DFT results

RbGeICl2 (Cm, No. 8) | r2SCAN+rVV10 | atomic volume 34.7 A^3/atom